Calculated properties

When Si2H6 on Ge(100)(2×1) with a single OH and a single H on each dimer, the OH groups aligned on one side of the row (coverage 0.78 per nm², reacted: split into SiOH3 (with OH from the surface, on Ge) and SiH4 (unbound), 1 Si-H and 1 Si-Si bonds opened and 1 Si-H bond formed) is calculated with r2SCAN+rVV10 (remark: not checked against measurements; other products may be lower), the reaction energy for chemisorption from the gas, with reaction at the surface (negative = exothermic) is -1.47 eV.
When SiHCl3 adsorbed on GaN(0001), with OH on three in four of the top Ga atoms and H2O on the rest (coverage 0.95 per nm², reacted: split into SiOH2Cl2 (with OH from the surface, unbound) and Cl (on Ga), 1 Si-Cl bond opened) is calculated with rev-vdW-DF2//r2SCAN+rVV10 (remark: not checked against measurements; the slab has an unscreened polarization field; the surface is metastable, as it has a lower form; other products may be lower), the reaction energy for chemisorption from the gas, with reaction at the surface (negative = exothermic) is -1.37 eV.
When SiHMe3 adsorbed on hydroxylated wurtzite ZnO(0001), with 5.6 bridging OH per nm² (coverage 0.92 per nm², reacted: split into SiC3H9 (on O) and H (on Zn), 1 Si-H bond opened) is calculated with r2SCAN+rVV10 (remark: not checked against measurements; the slab has an unscreened polarization field; other products may be lower), the reaction energy for chemisorption from the gas, with reaction at the surface (negative = exothermic) is -1.55 eV.
We ran r2SCAN+rVV10 on AlEt3 adsorbed on Si(100)-(2×1), with one F on each dimer atom (coverage 0.85 per nm², reacted: split into AlC4H10F (with F from the surface, on F) and C2H5 (on Si), 1 Al-C bond opened) (remark: not checked against measurements; counts from the monomer, though the vapour can be largely dimers; other products may be lower) and found that its reaction energy for chemisorption from the gas, with reaction at the surface (negative = exothermic) is -2.48 eV.
When O2 adsorbate on NH2/NH-terminated β-Si3N4(10-10) (4.5 NH2 nm⁻², 4.5 NH nm⁻²) (coverage 0.76 per nm², reacted: split into O (on Si) and NOH2 (with NH2 from the surface, unbound), 1 O-O bond opened) is calculated with HSE06-D3//r2SCAN+rVV10 (remark: not checked against measurements; other products may be lower), the reaction energy for chemisorption from the gas, with reaction at the surface (negative = exothermic) is 0.13 eV.
When atomic N adsorbed on α-cristobalite SiO2(101) with 4.9 Cl per nm² (coverage 0.61 per nm², reacted: NCl (with Cl from the surface, on Si)) is calculated with RPBE-D3//r2SCAN+rVV10 (remark: not checked against measurements; other products may be lower), the reaction energy for chemisorption from the gas, with reaction at the surface (negative = exothermic) is -1.66 eV.
We ran r2SCAN+rVV10 on MoCl5 adsorbate on a clean bixbyite In2O3(111) slab (coverage 0.56 per nm², reacted: split into MoOCl3 (with O from the surface, on In and O) and 2 × Cl (on In), 2 Mo-Cl bonds opened) (remark: not checked against measurements; other products may be lower) and found that its reaction energy for chemisorption from the gas, with reaction at the surface (negative = exothermic) is -5.82 eV.
We ran r2SCAN+rVV10 on Si2Cl6 adsorbed on bare Cu(100) (coverage 0.99 per nm², reacted: split into Si2Cl5 (on Cu) and Cl (on Cu), 1 Si-Cl bond opened) (remark: this method missed its lab check; other products may be lower) and found that its reaction energy for chemisorption from the gas, with reaction at the surface (negative = exothermic) is -2.46 eV.
We ran r2SCAN+rVV10 on ZrCp(NMe2)3 adsorbed on bare TiN(111), ending in Ti (coverage 0.68 per nm², reacted: split into ZrC11H21N3 (on Ti) and 2 × H (on Ti), 3 C-H bonds opened and 1 Zr-H bond formed) (remark: this method missed its lab check; the slab's magnetism is unchecked; the slab's magnetism is probably much exaggerated; other products may be lower) and found that its reaction energy for chemisorption from the gas, with reaction at the surface (negative = exothermic) is -7.49 eV.
When B2H6 on the bare Ta-terminated θ-TaN(0001) surface (coverage 1.12 per nm², reacted: split into BH (on Ta), 3 × H (on Ta) and BH2 (on Ta), 5 B-H bonds opened) is calculated with vdW-DF2 (remark: the same calculation in r2SCAN+rVV10 missed its lab check; the surface is metastable, as it has a lower form), the reaction energy for chemisorption from the gas, with reaction at the surface (negative = exothermic) is -4.66 eV.
When BF3 adsorbate on a bare m-HfO2(001) slab (coverage 0.95 per nm², reacted: split into BF2 (on Hf and O) and F (on Hf), 1 B-F bond opened) is calculated with rev-vdW-DF2//r2SCAN+rVV10 (remark: not checked against measurements; the surface is metastable, as it has a lower form; other products may be lower), the reaction energy for chemisorption from the gas, with reaction at the surface (negative = exothermic) is -3.75 eV.
We ran rev-vdW-DF2//r2SCAN+rVV10 on SiMe3Cl adsorbed on bare tetragonal SrTiO3(001), SrO-ended (coverage 0.83 per nm², reacted: split into SiC3H9 (on O) and Cl (on Sr), 1 Si-Cl bond opened) (remark: not checked against measurements; the real surface's reconstruction is left out; other products may be lower) and found that its reaction energy for chemisorption from the gas, with reaction at the surface (negative = exothermic) is -2.57 eV.
We ran RPBE-D3//r2SCAN+rVV10 on HBr adsorption on AlN(10-10) bearing Al–NH2 and N–H terminations, one per top atom (coverage 1.08 per nm², reacted: split into Br (unbound) and H (on N), 1 Br-H bond opened) (remark: not checked against measurements; other products may be lower) and found that its reaction energy for chemisorption from the gas, with reaction at the surface (negative = exothermic) is -1.62 eV.
When TMGa/Re(0001) (clean surface) (coverage 0.95 per nm², reacted: split into GaCH3 (on Re) and 2 × CH3 (on Re), 2 Ga-C bonds opened) is calculated with vdW-DF2 (remark: the same calculation in r2SCAN+rVV10 missed its lab check; other products may be lower), the reaction energy for chemisorption from the gas, with reaction at the surface (negative = exothermic) is -1.52 eV.
We ran vdW-DF2 on SiH(NMe2)3 adsorbed on bare Ta(110) (coverage 0.81 per nm², reacted: split into SiC6H18N3 (on Ta) and H (on Ta), 1 Si-H bond opened) (remark: the same calculation in r2SCAN+rVV10 missed its lab check; other products may be lower) and found that its reaction energy for chemisorption from the gas, with reaction at the surface (negative = exothermic) is -2.05 eV.
We ran RPBE-D3//r2SCAN+rVV10 on NF3 on unpassivated MgO(100) (coverage 0.71 per nm², reacted: split into NF (on Mg and O) and 2 × F (on Mg), 2 F-N bonds opened) (remark: not checked against measurements; other products may be lower) and found that its reaction energy for chemisorption from the gas, with reaction at the surface (negative = exothermic) is -1.49 eV.
We ran HSE06-D3//r2SCAN+rVV10 on Ti(OiPr)4 adsorbed on bare rutile TiO2(110) (coverage 0.65 per nm², reacted: split into TiC9H21O3 (on O and Ti) and C3H7O (on Ti), 1 Ti-O bond opened) (remark: not checked against measurements; depends on the slab's thickness; other products may be lower) and found that its reaction energy for chemisorption from the gas, with reaction at the surface (negative = exothermic) is -3.65 eV.
When O3 adsorbed on bare 4H-SiC(11-20) (coverage 0.93 per nm², reacted: split into 3 × O (on Si), 2 O-O bonds opened) is calculated with ωB97M-V//r2SCAN+rVV10 (remark: the same calculation in r2SCAN+rVV10 missed its lab check; other products may be lower), the reaction energy for chemisorption from the gas, with reaction at the surface (negative = exothermic) is -10.19 eV.
We ran RPBE on OH on pristine WC(0001) with an outermost W layer (coverage 1.14 per nm², reacted: split into O (on W) and H (on W), 1 O-H bond opened) (remark: the same calculation in r2SCAN+rVV10 missed its lab check; other products may be lower) and found that its reaction energy for chemisorption from the gas, with reaction at the surface (negative = exothermic) is -5.09 eV.
We ran r2SCAN+rVV10 on Si2H6 adsorbed on bare hexagonal La2O3(0001) (coverage 0.83 per nm², reacted: split into SiH3 (on O) and SiH3 (on La), 1 Si-Si bond opened) (remark: not checked against measurements; other products may be lower) and found that its reaction energy for chemisorption from the gas, with reaction at the surface (negative = exothermic) is -1.00 eV.
When the clean (10-10) surface of ruthenium with adsorbed chlorotrimethylsilane (coverage 1.09 per nm², reacted: split into SiC2H6 (on Ru), CH3 (on Ru) and Cl (on Ru), 1 Si-C and 1 Si-Cl bonds opened) is calculated with vdW-DF2 (remark: the same calculation in r2SCAN+rVV10 missed its lab check; other products may be lower), the reaction energy for chemisorption from the gas, with reaction at the surface (negative = exothermic) is -1.17 eV.
We ran vdW-DF2 on MoO2Cl2 adsorbed on bare IrO2(110) (coverage 0.83 per nm², reacted: split into MoO2Cl (on Ir and O) and Cl (on Ir), 1 Mo-Cl bond opened) (remark: the same calculation in r2SCAN+rVV10 missed its lab check; the thin slab distorts; other products may be lower) and found that its reaction energy for chemisorption from the gas, with reaction at the surface (negative = exothermic) is -3.00 eV.
When NH2 on the α-Al2O3(0001) facet, hydroxylated with 5.1 terminal and 5.1 bridging OH per nm² (coverage 0.73 per nm², reacted: NH3 (with H from the surface, unbound)) is calculated with HSE06-D3//r2SCAN+rVV10 (remark: not checked against measurements; other products may be lower), the reaction energy for chemisorption from the gas, with reaction at the surface (negative = exothermic) is -1.52 eV.
We ran rev-vdW-DF2 on an otherwise bare TiC(100) slab with adsorbed InMe3 (coverage 0.82 per nm², reacted: split into InC2H6 (on C) and CH3 (on C and Ti), 1 In-C bond opened) (remark: the same calculation in r2SCAN+rVV10 missed its lab check; other products may be lower) and found that its reaction energy for chemisorption from the gas, with reaction at the surface (negative = exothermic) is -1.70 eV.